Computed values

Cd2Hg2ZnS5 (space group R3m, No. 160), biaxially strained by -0.75% in the (0001) plane; DD-RSH-CAM; theoretical band gap: 1.45 eV
CsKS (space group P4/nmm); LDA; harmonic average of the effective mass of holes over crystal directions: 1.725 m_e
CuGaSTe (space group I212121), on the lattice of CuAlSTe; PBEsol+D3; theoretical min. direct gap: 0.465 eV
Sr2CaAu (space group P4mm, No. 99); r2SCAN+rVV10; near-Fermi-level density of states (DOS, window half-width ≈ 0.2 eV): 0.803 states/eV per atom